Calculated properties

gas-phase DI channel e⁻ + GeClI2 → 2e⁻ + GeClI⁺ + I by PBE0-D3(BJ)//ωB97X-D3(BJ) (remark: not checked against measurements) => thermochemical threshold energy at 0 K 10.43 eV
the gas-phase dissociative electron attachment e⁻ + WO2Br2 → WO2Br⁻ + Br by CCSD(T)//ωB97X-D3(BJ) (remark: not checked against measurements; some of this molecule's thresholds have a large triples correction) => thermochemical threshold energy at 0 K 1.31 eV
gas-phase dissociative electron attachment e⁻ + dmbd → CH3C(CH2)C(CH)CH3 + H⁻, parent molecule: 2,3-dimethyl-1,3-butadiene by CCSD(T)//ωB97X-D3(BJ) (remark: not checked against measurements) => thermochemical threshold energy at 0 K 4.03 eV
dissociative (e,2e) reaction of gas-phase FeOF2 leading to neutral FeOF and the F⁺ ion by ωB97M-V//ωB97X-D3(BJ) (remark: not checked against measurements; the double hybrid and the other functionals disagree; a ground state's spin is unsure) => thermochemical threshold energy at 0 K 20.86 eV
reaction CF3CH2CH3(g) + e⁻ → CH3CH2CF2(g) + F⁻(g), parent molecule: 1,1,1-trifluoropropane by r2SCAN-D4//ωB97X-D3(BJ) (remark: not checked against measurements) => thermochemical threshold energy at 0 K 2.01 eV
gas-phase reaction e + Pt(CO)2(NH3) → CO⁺ + Pt(CO)(NH3) + 2e by B2GP-PLYP-D3(BJ)//ωB97X-D3(BJ) (remark: not checked against measurements) => thermochemical threshold energy at 0 K 14.68 eV
dissociative (e,2e) reaction of gas-phase ReH4 leading to neutral ReH3 and the H⁺ ion by r2SCAN-D4//ωB97X-D3(BJ) (remark: not checked against measurements; a ground state's spin is unsure) => thermochemical threshold energy at 0 K 16.46 eV
the gas-phase dissociative ionization e⁻ + IrCp(C4H6) → Ir(C4H6) + Cp⁺ + 2 e⁻, ligand: butadiene by B2GP-PLYP-D3(BJ)//ωB97X-D3(BJ) (remark: not checked against measurements) => thermochemical threshold energy at 0 K 13.92 eV
gas-phase DEA pathway of AcOH with CH3CO⁻ as the ionic fragment and OH as the neutral fragment, parent molecule: acetic acid by r2SCAN-D4//ωB97X-D3(BJ) (remark: not checked against measurements) => thermochemical threshold energy at 0 K 4.26 eV
gas-phase dissociative electron attachment e⁻ + SiMe2(iPr) → SiMe2 + iPr⁻ by r2SCAN-D4//ωB97X-D3(BJ) (remark: not checked against measurements) => thermochemical threshold energy at 0 K 2.83 eV
gas-phase ion-pair formation e⁻ + Ta(O)Me3 → TaMe3⁺ + O⁻ + e⁻ by PBE0-D3(BJ)//ωB97X-D3(BJ) (remark: not checked against measurements) => thermochemical threshold energy at 0 K 13.22 eV
SrO(g) + e⁻ → Sr(g) + O⁻(g) by r2SCAN-D4//ωB97X-D3(BJ) (remark: not checked against measurements) => thermochemical threshold energy at 0 K 3.29 eV
the gas-phase ion-pair formation e⁻ + CoH(CO) → Co(CO)⁺ + H⁻ + e⁻ by ωB97M-V//ωB97X-D3(BJ) (remark: not checked against measurements) => thermochemical threshold energy at 0 K 8.92 eV
the gas-phase dissociative ionization e⁻ + NiO(OH) → Ni(OH)⁺ + O + 2 e⁻ by CCSD(T)//ωB97X-D3(BJ) (remark: not checked against measurements) => thermochemical threshold energy at 0 K 12.28 eV
gas-phase ion-pair formation e⁻ + Rh(iPr-amd) → Rh⁻ + iPr-amd⁺ (rearranged) + e⁻, iPr-amd: N,N'-diisopropylacetamidinato by ωB97M-V//ωB97X-D3(BJ) (remark: not checked against measurements; a ground state's spin is unsure; spin-contaminated; an atom's spin-orbit lowering may be too small) => thermochemical threshold energy at 0 K 7.66 eV
gas-phase dissociative electron attachment e⁻ + In(O)Me → InMe⁻ + O by B2GP-PLYP-D3(BJ)//ωB97X-D3(BJ) (remark: not checked against measurements) => thermochemical threshold energy at 0 K 3.34 eV
the gas-phase dissociative ionization e⁻ + InMe2(NCO) → InMe(NCO)⁺ + CH3 + 2 e⁻ by r2SCAN-D4//ωB97X-D3(BJ) (remark: not checked against measurements) => thermochemical threshold energy at 0 K 9.44 eV
gas-phase dissociative ionization e⁻ + BuPO3H2 → CH3CH2CH2CH2PO2OH + H⁺ + 2 e⁻, parent molecule: butylphosphonic acid by r2SCAN-D4//ωB97X-D3(BJ) (remark: not checked against measurements) => thermochemical threshold energy at 0 K 18.03 eV
gas-phase dissociative ionization e⁻ + MoCpMe(CO) → MoCpMe⁺ + CO + 2 e⁻ by ωB97M-V//ωB97X-D3(BJ) (remark: not checked against measurements; a ground state's spin is unsure) => thermochemical threshold energy at 0 K 7.63 eV
dissociative (e,2e) reaction of gas-phase ZrF4(NH3) leading to neutral ZrF3(NH3) and the F⁺ ion by B2GP-PLYP-D3(BJ)//ωB97X-D3(BJ) (remark: not checked against measurements) => thermochemical threshold energy at 0 K 24.15 eV
gas-phase dissociative ionization e⁻ + Hf(MeCp)2Me(OMe) → Hf(MeCp)Me(OMe) + MeCp⁺ + 2 e⁻ by r2SCAN-D4//ωB97X-D3(BJ) (remark: not checked against measurements; a ground state's spin is unsure) => thermochemical threshold energy at 0 K 11.67 eV
gas-phase dissociative ionization e⁻ + Si(O)Me → SiMe⁺ + O + 2 e⁻ by CCSD(T)//ωB97X-D3(BJ) (remark: not checked against measurements) => thermochemical threshold energy at 0 K 13.08 eV
gas-phase dissociative ionization e⁻ + RhMeF → RhF + CH3⁺ + 2 e⁻ by ωB97M-V//ωB97X-D3(BJ) (remark: not checked against measurements) => thermochemical threshold energy at 0 K 11.83 eV
gas-phase dissociative ionization e⁻ + BMe(OiPr) → B(OiPr)⁺ + CH3 + 2 e⁻ by ωB97M-V//ωB97X-D3(BJ) (remark: not checked against measurements) => thermochemical threshold energy at 0 K 10.91 eV
gas-phase dissociative electron attachment e⁻ + c-C4HF7 → C4HF6 (SMILES F[C]1C(F)C(F)(F)C1(F)F) + F⁻, parent molecule: heptafluorocyclobutane by PBE0-D3(BJ)//ωB97X-D3(BJ) (remark: not checked against measurements) => thermochemical threshold energy at 0 K 1.51 eV
electron-induced heterolytic cleavage ClCN → CN⁻ + Cl⁺ in the gas phase, parent molecule: cyanogen chloride by ωB97M-V//ωB97X-D3(BJ) (remark: not checked against measurements) => thermochemical threshold energy at 0 K 13.44 eV
the gas-phase dissociative electron attachment e⁻ + WH2Cl4 → WH2Cl3 + Cl⁻ by ωB97M-V//ωB97X-D3(BJ) (remark: not checked against measurements; a structure keeps a stray imaginary mode) => thermochemical threshold energy at 0 K -1.03 eV
gas-phase dissociative ionization e⁻ + PH(tBu) → P(tBu)⁺ (rearranged) + H + 2 e⁻ by r2SCAN-D4//ωB97X-D3(BJ) (remark: not checked against measurements) => thermochemical threshold energy at 0 K 10.18 eV
gas-phase dissociative electron attachment e⁻ + ZrCl3(NHMe) → ZrCl3⁻ + NHMe by ωB97M-V//ωB97X-D3(BJ) (remark: not checked against measurements; a ground state's spin is unsure) => thermochemical threshold energy at 0 K 2.59 eV
dissociative attachment process e + SO2Br → O + SOBr⁻ in the gas phase by B2GP-PLYP-D3(BJ)//ωB97X-D3(BJ) (remark: not checked against measurements; a ground state's spin is unsure) => thermochemical threshold energy at 0 K 1.58 eV
gas-phase ion-pair formation e⁻ + WF5(NHMe) → WF4(NHMe)⁺ + F⁻ + e⁻ by ωB97M-V//ωB97X-D3(BJ) (remark: not checked against measurements) => thermochemical threshold energy at 0 K 9.28 eV
gas-phase ion-pair formation e⁻ + n-C6H14 → CH3CHCH2CH2CH2CH3⁺ + H⁻ + e⁻, parent molecule: hexane by PBE0-D3(BJ)//ωB97X-D3(BJ) (remark: not checked against measurements) => thermochemical threshold energy at 0 K 10.39 eV